Relaxed structures from a DFT study of a free-standing (001) film of 6 cation layers cut from monoclinic (P21/c) Hf0.5Zr0.5O2; Hf and Zr in alternate planes, 2×1 cell, bare, doped with 2 Sm for Hf and 1 O vacancy per 53 Å² cell

They can include metastable forms, forms that only their symmetry keeps from distorting, and reference structures, such as a clean host or a free molecule. Many lattices were held, and may come from another functional. Learned potentials proposed many of the starting structures, and made any amorphous part.

A film (10 Hf, 47 O, 2 Sm and 12 Zr atoms), relaxed in r2SCAN+rVV10:
71
Lattice="10.2174 0 0 0 5.2076 0 0 0 29.4" pbc="T T F"
O 9.23 1.502 6.99
O 4.019 4.422 7.104
O 6.878 4.356 7.065
O 1.079 4.128 7.234
Hf 8.053 0.382 8.039
Zr 5.483 3.411 8.015
Zr 0.119 2.705 8.132
Hf 2.559 4.881 8.341
O 6.706 1.766 8.61
O 1.666 1.521 8.657
O 8.946 3.999 9.155
O 3.881 3.62 9.479
O 3.848 0.964 9.624
O 9.116 1.369 9.658
O 6.332 4.072 9.818
O 1.262 3.853 9.885
Hf 2.618 2.332 10.525
Hf 7.6 2.512 10.47
Zr 4.806 4.994 10.947
Zr 9.957 5.022 10.858
O 6.36 1.188 11.341
O 1.266 1.078 11.364
O 8.357 3.942 11.817
O 3.239 3.884 11.96
O 3.673 1.335 12.214
O 8.775 1.363 12.164
O 0.533 4.206 12.656
O 5.68 4.2 12.724
Hf 7.263 0.286 13.117
Hf 2.134 0.226 13.151
Zr 9.486 2.836 13.506
Zr 4.364 2.847 13.582
O 0.895 1.623 13.948
O 5.992 1.626 13.976
O 2.796 3.962 14.547
O 7.908 3.961 14.479
O 8.361 1.306 14.747
O 3.247 1.284 14.824
O 0.076 3.604 15.333
O 5.144 3.58 15.474
Hf 1.695 2.405 15.769
Hf 6.831 2.415 15.751
Zr 9.074 5.029 16.137
Zr 3.911 5.027 16.236
O 0.48 1.007 16.558
O 5.567 1.004 16.595
O 7.461 3.953 17.124
O 2.378 3.872 17.157
O 7.944 1.409 17.325
O 2.795 1.338 17.435
O 9.889 4.246 17.931
O 4.645 4.378 18.325
Hf 1.258 0.23 18.449
Hf 6.457 0.302 18.366
Zr 3.41 2.783 18.847
Zr 8.618 2.904 18.776
O 10.184 1.607 19.185
O 5.099 1.555 19.286
O 6.949 4.009 19.721
O 2.062 4.026 19.783
O 7.595 1.365 19.92
O 2.364 1.339 20.027
O 9.368 3.795 20.516
Sm 4.056 0.099 20.785
Zr 6.193 2.527 21.126
O 4.253 3.122 21.094
Sm 0.661 2.379 21.164
Zr 8.081 5.089 21.472
O 5.99 0.681 21.871
O 9.601 0.884 22.184
O 7.306 3.493 22.41

A film (10 Hf, 47 O, 2 Sm and 12 Zr atoms), relaxed in r2SCAN+rVV10:
71
Lattice="10.2174 0 0 0 5.2076 0 0 0 29.5" pbc="T T F"
O 9.228 1.424 7.008
O 6.883 4.292 7.055
O 4.02 4.361 7.104
O 1.092 4.041 7.24
Zr 5.487 3.35 8.007
Hf 8.041 0.311 8.056
Zr 0.114 2.633 8.142
Hf 2.561 4.81 8.347
O 6.701 1.708 8.614
O 1.647 1.438 8.689
O 8.956 3.936 9.155
O 3.887 3.552 9.483
O 3.846 0.901 9.618
O 9.106 1.305 9.678
O 6.345 4.032 9.794
O 1.271 3.794 9.897
Hf 2.621 2.263 10.531
Hf 7.595 2.46 10.474
Zr 4.813 4.933 10.943
Zr 9.969 4.961 10.866
O 6.367 1.125 11.34
O 1.259 1.036 11.404
O 8.381 3.881 11.804
O 3.247 3.82 11.97
O 3.679 1.26 12.208
O 8.78 1.298 12.19
O 0.549 4.134 12.669
O 5.72 4.095 12.669
Hf 7.273 0.206 13.114
Hf 2.139 0.167 13.169
Zr 9.513 2.762 13.519
Zr 4.377 2.785 13.566
O 0.892 1.534 14.012
O 5.982 1.524 13.97
O 7.946 3.886 14.448
O 2.802 3.893 14.566
O 3.253 1.238 14.817
O 8.361 1.226 14.782
O 0.101 3.554 15.367
O 5.204 3.581 15.368
Hf 6.826 2.345 15.733
Hf 1.728 2.354 15.808
Zr 9.063 4.938 16.154
Zr 3.946 4.962 16.215
O 0.451 0.99 16.635
O 5.529 1.031 16.625
O 7.527 3.809 17.049
O 2.383 3.876 17.197
O 2.833 1.345 17.448
O 7.897 1.264 17.371
O 9.908 4.132 18.019
O 4.756 4.231 18.081
Hf 1.317 0.186 18.398
Hf 6.304 0.325 18.439
Zr 8.63 2.729 18.68
Zr 3.526 2.816 18.958
O 10.075 1.322 19.276
O 5.093 1.611 19.398
O 7.236 4.063 19.582
O 1.81 3.87 19.818
O 2.354 1.249 20.026
O 7.522 1.368 19.987
O 9.278 3.276 20.775
O 4.284 3.717 20.82
Zr 0.811 2.293 21.025
Zr 8.635 5.172 21.045
Sm 6.248 2.877 21.184
Sm 2.646 4.862 21.724
O 0.215 0.542 21.885
O 7.213 4.721 22.246
O 1.904 2.98 22.492

A film (10 Hf, 47 O, 2 Sm and 12 Zr atoms), relaxed in r2SCAN+rVV10:
71
Lattice="10.2174 0 0 0 5.2076 0 0 0 29.5" pbc="T T F"
O 9.195 1.507 7.015
O 3.979 4.439 7.12
O 6.841 4.371 7.071
O 1.047 4.135 7.263
Zr 5.448 3.427 8.024
Hf 8.01 0.39 8.062
Zr 0.077 2.714 8.156
Hf 2.526 4.897 8.362
O 6.675 1.789 8.619
O 1.621 1.531 8.693
O 8.912 4.009 9.17
O 3.845 3.643 9.502
O 3.817 0.99 9.624
O 9.08 1.377 9.681
O 6.302 4.102 9.812
O 1.223 3.871 9.926
Hf 2.587 2.347 10.541
Hf 7.571 2.543 10.48
Zr 9.931 5.049 10.887
Zr 4.774 5.019 10.956
O 6.339 1.2 11.334
O 1.236 1.103 11.402
O 8.336 3.976 11.816
O 3.192 3.912 11.994
O 3.65 1.354 12.212
O 8.747 1.409 12.182
O 5.667 4.194 12.69
O 0.467 4.285 12.759
Hf 7.241 0.29 13.104
Hf 2.11 0.268 13.189
Zr 9.469 2.84 13.549
Zr 4.323 2.873 13.583
O 5.959 1.633 13.951
O 0.903 1.703 13.977
O 7.899 3.975 14.466
O 2.732 3.979 14.6
O 8.336 1.295 14.74
O 3.232 1.314 14.824
O 5.14 3.645 15.385
O 10.175 3.493 15.543
Hf 6.782 2.437 15.706
Hf 1.705 2.431 15.841
Zr 3.878 5.032 16.247
Zr 9.039 5.073 16.156
O 0.554 0.883 16.509
O 5.518 1.06 16.591
O 7.453 3.951 17.072
O 2.315 3.941 17.24
O 7.899 1.422 17.253
O 2.837 1.413 17.467
O 4.726 4.247 18.081
Hf 6.356 0.273 18.34
O 9.683 4.534 18.271
Hf 1.294 0.287 18.44
Zr 8.573 2.855 18.639
O 0.091 1.884 18.973
Zr 3.526 2.835 19.009
O 5.127 1.541 19.384
O 7.661 1.294 19.726
O 7.109 4.029 19.682
O 1.827 3.949 19.824
O 2.348 1.313 20.063
O 4.276 3.559 20.894
Zr 0.709 2.417 20.996
O 9.011 3.183 21.048
Sm 6.243 2.462 21.121
Zr 8.501 5.189 21.062
O 0.174 0.544 21.591
Sm 2.698 4.885 21.684
O 7.081 0.511 22.223
O 1.75 3.109 22.485

A film (10 Hf, 47 O, 2 Sm and 12 Zr atoms), relaxed in r2SCAN+rVV10:
71
Lattice="10.2174 0 0 0 5.2076 0 0 0 29.3" pbc="T T F"
O 8.965 1.436 7.021
O 6.655 4.331 6.998
O 3.78 4.413 7.067
O 0.874 4.018 7.206
Zr 5.25 3.399 7.945
Hf 7.764 0.336 8.07
Zr 10.075 2.655 8.132
Hf 2.316 4.824 8.322
O 6.429 1.756 8.607
O 1.353 1.423 8.718
O 8.732 3.982 9.13
O 3.66 3.563 9.445
O 3.591 0.921 9.572
O 8.826 1.351 9.698
O 6.134 4.127 9.702
O 1.049 3.825 9.869
Hf 2.378 2.279 10.502
Hf 7.318 2.515 10.459
Zr 9.741 4.99 10.848
Zr 4.585 4.966 10.894
O 6.13 1.158 11.342
O 1.001 1.097 11.446
O 8.186 3.886 11.77
O 3.042 3.843 11.931
O 3.449 1.268 12.155
O 8.552 1.276 12.228
O 5.567 4.022 12.52
O 0.371 4.086 12.598
Hf 1.916 0.168 13.149
Hf 7.04 0.191 13.103
Zr 4.172 2.802 13.501
Zr 9.328 2.756 13.499
O 5.703 1.447 13.994
O 0.592 1.405 14.122
O 7.801 3.901 14.408
O 2.641 3.905 14.52
O 3.034 1.28 14.727
O 8.093 1.25 14.82
O 5.138 3.741 15.171
O 0.011 3.664 15.263
Hf 6.554 2.347 15.715
Hf 1.52 2.326 15.816
Zr 8.902 4.943 16.096
Zr 3.811 5.01 16.127
O 5.123 1.411 16.734
O 10.195 1.304 16.853
O 7.457 3.648 17.027
O 2.442 3.693 17.129
O 2.559 1.119 17.255
O 7.646 1.013 17.495
O 9.77 4.066 17.828
O 4.863 4.319 17.862
Zr 8.932 2.365 18.403
Sm 3.992 2.368 18.496
Sm 1.274 5.124 18.626
Zr 6.58 4.901 18.713
O 0.321 1.779 19.496
O 5.441 1.13 19.707
O 7.757 3.502 19.651
O 7.931 0.964 20.324
O 2.744 1.152 20.285
O 5.365 3.783 20.405
O 0.271 4.066 20.659
Zr 4.226 0.042 21.2
Hf 1.285 2.37 21.172
Hf 6.629 2.398 21.178
O 2.819 3.741 21.468
Zr 9.027 4.99 21.529
O 0.083 1.237 22.275
O 5.413 1.205 22.296
O 7.795 3.614 22.302

A film (10 Hf, 47 O, 2 Sm and 12 Zr atoms), relaxed in r2SCAN+rVV10:
71
Lattice="10.2174 0 0 0 5.2076 0 0 0 29.3" pbc="T T F"
O 9.017 1.471 6.989
O 6.703 4.342 7.011
O 3.841 4.436 7.068
O 0.917 4.064 7.19
Hf 7.83 0.365 8.043
Zr 5.299 3.411 7.961
Zr 10.134 2.682 8.108
Hf 2.368 4.852 8.308
O 6.485 1.76 8.613
O 1.43 1.465 8.666
O 8.774 3.999 9.118
O 3.701 3.583 9.435
O 3.638 0.936 9.593
O 8.891 1.369 9.661
O 6.168 4.115 9.741
O 1.089 3.84 9.844
Hf 2.424 2.306 10.499
Hf 7.378 2.508 10.465
Zr 9.781 5.006 10.817
Zr 4.619 4.969 10.905
O 1.056 1.088 11.383
O 6.134 1.203 11.368
O 8.2 3.933 11.775
O 3.082 3.846 11.916
O 3.476 1.279 12.19
O 8.559 1.345 12.161
O 0.398 4.116 12.559
O 5.581 4.07 12.58
Hf 1.936 0.183 13.128
Hf 7.072 0.246 13.107
Zr 4.234 2.804 13.52
Zr 9.302 2.826 13.47
O 0.62 1.49 14.002
O 5.728 1.439 14.083
O 7.795 3.958 14.438
O 2.693 3.922 14.477
O 8.159 1.32 14.732
O 3.02 1.276 14.8
O 5.142 3.703 15.242
O 0.048 3.757 15.2
Hf 1.475 2.375 15.718
Hf 6.64 2.347 15.802
Zr 3.807 4.968 16.114
Zr 8.946 5.044 16.1
O 0.048 1.425 16.738
O 5.104 1.331 16.833
O 2.354 3.671 17.07
O 7.572 3.724 17.074
O 7.685 1.151 17.244
O 2.568 1.044 17.491
O 4.7 4.076 17.811
O 9.955 4.372 17.894
Zr 3.836 2.397 18.424
Sm 9.116 2.394 18.477
Sm 6.423 5.138 18.611
Zr 1.478 4.944 18.711
O 5.469 1.797 19.469
O 0.362 1.19 19.705
O 2.719 3.598 19.682
O 2.856 1.043 20.295
O 7.882 1.176 20.267
O 0.314 3.84 20.407
O 5.419 4.082 20.636
Zr 9.365 0.079 21.188
Hf 1.553 2.443 21.185
Hf 6.421 2.389 21.152
O 7.97 3.763 21.432
Zr 3.931 5.003 21.472
O 5.206 1.248 22.231
O 0.335 1.245 22.289
O 2.716 3.658 22.311

A film (10 Hf, 47 O, 2 Sm and 12 Zr atoms), relaxed in r2SCAN+rVV10:
71
Lattice="10.2174 0 0 0 5.2076 0 0 0 29.5" pbc="T T F"
O 9.045 1.46 7.006
O 6.733 4.345 7.002
O 3.861 4.414 7.053
O 0.944 4.05 7.191
Zr 5.329 3.408 7.946
Hf 7.853 0.354 8.056
Zr 10.16 2.676 8.117
Hf 2.398 4.842 8.303
O 6.513 1.763 8.606
O 1.453 1.453 8.677
O 8.808 3.994 9.121
O 3.738 3.58 9.428
O 3.679 0.932 9.558
O 8.913 1.361 9.686
O 6.208 4.127 9.719
O 1.123 3.839 9.849
Hf 2.46 2.294 10.48
Hf 7.404 2.519 10.458
Zr 9.811 4.997 10.836
Zr 4.662 4.979 10.889
O 1.082 1.098 11.4
O 6.189 1.197 11.363
O 8.248 3.904 11.765
O 3.118 3.855 11.902
O 3.527 1.287 12.134
O 8.613 1.3 12.216
O 0.438 4.103 12.585
O 5.615 4.083 12.57
Hf 1.996 0.178 13.109
Hf 7.1 0.237 13.126
Zr 4.245 2.807 13.502
Zr 9.377 2.787 13.481
O 0.66 1.431 14.062
O 5.789 1.478 14.071
O 7.846 3.913 14.391
O 2.701 3.923 14.469
O 3.109 1.288 14.687
O 8.18 1.286 14.832
O 5.135 3.687 15.237
O 0.025 3.658 15.276
Hf 1.547 2.314 15.756
Hf 6.694 2.45 15.767
Zr 3.862 5.034 16.097
Zr 8.963 4.987 16.123
O 0.138 1.194 16.852
O 5.331 1.387 16.875
O 7.265 4.093 16.908
O 2.439 3.719 17.022
O 2.643 1.158 17.154
O 7.795 1.41 17.515
O 9.701 3.95 17.873
O 4.725 4.454 17.985
Sm 1.286 5.145 18.44
Zr 6.448 0.131 18.493
Sm 3.899 2.458 18.474
Zr 8.891 2.46 18.882
O 7.432 3.829 19.608
O 10.099 1.071 19.783
O 5.244 1.3 19.791
O 2.504 1.293 19.982
O 7.651 1.283 20.304
O 0.079 3.58 20.672
O 4.589 3.819 20.904
Hf 6.3 2.69 21.227
Zr 8.77 4.958 21.248
Zr 4.021 0.522 21.42
Hf 0.989 1.84 21.383
O 7.553 3.813 22.259
O 9.828 0.908 22.396
O 5.46 1.378 22.409
O 2.474 1.124 22.498

A film (10 Hf, 47 O, 2 Sm and 12 Zr atoms), relaxed in r2SCAN+rVV10:
71
Lattice="10.2174 0 0 0 5.2076 0 0 0 29.3" pbc="T T F"
O 8.515 1.186 7.012
O 0.484 3.865 7.044
O 3.423 3.828 7.248
O 6.229 3.965 7.29
Zr 9.756 2.403 7.974
Hf 7.421 0.028 8.173
Hf 1.903 4.653 8.167
Zr 4.833 3.095 8.415
O 1.199 1.326 8.482
O 6.185 1.435 8.993
O 8.495 3.697 9.139
O 3.621 1.43 9.305
O 8.751 1.088 9.601
O 0.765 3.653 9.588
O 3.301 4.023 9.833
O 6.016 4.033 9.94
Hf 2.092 2.276 10.37
Zr 4.745 0.292 10.642
Hf 7.468 2.368 10.583
Zr 9.66 4.846 10.86
O 1.025 0.822 11.182
O 6.001 1.521 11.629
O 8.183 3.781 11.859
O 3.331 1.753 11.972
O 8.665 1.217 12.132
O 0.616 3.626 12.202
O 4.662 4.451 12.432
Sm 2.098 0.013 13.154
Sm 6.956 5.19 13.379
Zr 9.545 2.603 13.505
Zr 4.455 2.688 13.516
O 0.858 1.5 14.126
O 6.082 1.843 14.148
O 3.1 3.757 14.592
O 8.265 3.782 14.597
O 3.388 1.251 14.824
O 8.412 1.24 14.937
O 0.492 3.834 15.113
O 5.624 4.033 15.112
Hf 1.889 2.44 15.791
Hf 7.018 2.513 15.883
Zr 9.36 5.014 16.123
Zr 4.189 5.038 16.172
O 0.601 1.157 16.713
O 5.689 1.201 16.703
O 2.64 3.929 17.119
O 7.765 4.031 17.132
O 3.003 1.368 17.51
O 8.084 1.455 17.558
O 5.084 4.186 17.91
O 10.191 4.192 17.923
Hf 1.476 0.299 18.472
Hf 6.595 0.313 18.464
Zr 3.77 2.88 18.792
Zr 8.886 2.91 18.818
O 0.223 1.625 19.341
O 5.325 1.614 19.343
O 2.306 4.038 19.693
O 7.409 4.055 19.705
O 2.582 1.366 20.263
O 7.688 1.375 20.289
O 4.715 3.779 20.587
O 9.827 3.787 20.613
Hf 1.038 2.482 21.171
Hf 6.139 2.484 21.174
Zr 3.447 5.047 21.4
Zr 8.547 5.053 21.418
O 4.96 1.139 22.048
O 10.077 1.14 22.05
O 2.216 3.752 22.279
O 7.311 3.757 22.288

A film (10 Hf, 47 O, 2 Sm and 12 Zr atoms), relaxed in r2SCAN+rVV10:
71
Lattice="10.2174 0 0 0 5.2076 0 0 0 29.4" pbc="T T F"
O 6.63 4.592 6.995
O 8.895 1.69 7.136
O 3.739 4.701 7.145
O 0.946 4.009 7.332
Zr 5.223 3.665 7.936
Hf 7.658 0.591 8.162
Zr 9.972 2.842 8.316
Hf 2.271 4.963 8.443
O 6.316 2.027 8.706
O 1.092 1.431 9.068
O 8.791 4.363 9.129
O 3.616 3.692 9.49
O 3.514 1.07 9.601
O 6.139 4.471 9.66
O 8.668 1.666 9.805
O 1.043 4.02 10.074
Hf 2.317 2.389 10.599
Hf 7.101 2.761 10.614
Zr 9.722 0.136 10.881
Zr 4.564 5.139 10.916
O 5.761 1.559 11.446
O 8.43 3.899 11.74
O 0.816 1.624 11.781
O 3.114 3.847 11.992
O 3.301 1.171 12.16
O 8.294 1.237 12.175
O 5.846 4.101 12.313
O 0.299 4.696 12.962
Zr 2.171 5.114 13.299
Zr 7.279 5.174 13.316
Sm 9.618 2.603 13.366
Sm 4.562 2.576 13.456
O 6.012 1.129 14.326
O 7.993 3.734 14.604
O 2.897 3.771 14.68
O 3.021 1.122 14.888
O 8.517 1.082 14.948
O 0.287 3.322 15.437
O 5.43 3.546 15.443
Hf 7.015 2.23 15.896
Hf 1.935 2.393 16.077
Zr 9.272 4.793 16.208
Zr 4.219 4.907 16.237
O 0.704 0.814 16.58
O 5.671 1.021 16.855
O 7.729 3.736 17.227
O 2.668 3.861 17.282
O 8.116 1.187 17.597
O 2.984 1.298 17.657
O 5.015 4.12 18.092
O 10.124 4.085 18.065
Hf 1.467 0.126 18.533
Hf 6.576 0.154 18.583
Zr 8.837 2.729 18.89
Zr 3.785 2.757 18.955
O 0.271 1.533 19.322
O 5.353 1.506 19.459
O 2.272 3.902 19.82
O 7.374 3.888 19.815
O 2.597 1.224 20.389
O 7.703 1.22 20.362
O 9.784 3.601 20.692
O 4.69 3.619 20.761
Hf 1.043 2.35 21.232
Hf 6.148 2.333 21.292
Zr 3.421 4.907 21.541
Zr 8.544 4.884 21.503
O 10.093 0.969 22.074
O 4.972 0.977 22.16
O 2.179 3.6 22.394
O 7.323 3.593 22.405

A film (10 Hf, 47 O, 2 Sm and 12 Zr atoms), relaxed in r2SCAN+rVV10:
71
Lattice="10.2174 0 0 0 5.2076 0 0 0 29.4" pbc="T T F"
O 6.276 4.606 6.994
O 3.337 4.705 7.185
O 8.648 1.523 7.281
O 0.624 3.815 7.449
Zr 4.853 3.676 7.901
Hf 7.29 0.524 8.26
Zr 9.654 2.695 8.493
Hf 1.907 4.858 8.547
O 6.001 2.065 8.633
O 8.399 4.22 9.272
O 0.613 1.18 9.395
O 3.298 3.656 9.537
O 5.772 4.537 9.601
O 3.121 1.051 9.657
O 8.244 1.561 9.944
O 0.724 3.82 10.097
Hf 6.765 2.878 10.515
Hf 2.081 2.376 10.797
Zr 9.519 0.04 10.931
Zr 4.241 5.164 10.968
O 5.543 1.627 11.396
O 8.119 3.652 11.888
O 0.579 1.596 12.082
O 2.962 3.815 12.052
O 3.129 1.198 12.241
O 5.655 4.227 12.288
O 8.314 1.02 12.407
O 0.109 4.285 12.616
Zr 9.393 2.604 13.241
Sm 4.513 2.569 13.435
Zr 7.108 5.034 13.446
Sm 1.877 5.103 13.596
O 6.213 1.379 14.293
O 8.258 3.78 14.607
O 3.191 3.8 14.879
O 8.743 1.212 14.99
O 3.302 1.223 15.09
O 0.534 3.413 15.126
O 5.799 3.863 15.23
Hf 7.173 2.332 15.888
Hf 2.101 2.503 16.117
Zr 9.465 4.842 16.153
Zr 4.398 4.978 16.227
O 0.907 0.83 16.492
O 5.843 1.156 16.866
O 7.956 3.807 17.204
O 2.889 3.932 17.349
O 8.319 1.231 17.601
O 3.113 1.372 17.746
O 0.203 3.992 17.9
O 5.275 4.125 18.027
Hf 1.654 0.138 18.53
Hf 6.769 0.218 18.566
Zr 9.05 2.771 18.86
Zr 4 2.821 18.965
O 0.445 1.527 19.328
O 5.54 1.537 19.483
O 2.494 3.975 19.844
O 7.609 3.96 19.778
O 7.908 1.296 20.35
O 2.804 1.307 20.456
O 10.039 3.709 20.602
O 4.921 3.702 20.75
Hf 1.256 2.431 21.239
Hf 6.363 2.399 21.292
Zr 8.777 4.962 21.46
Zr 3.643 4.984 21.556
O 0.065 1.067 22.078
O 5.198 1.055 22.182
O 2.382 3.685 22.406
O 7.568 3.668 22.369
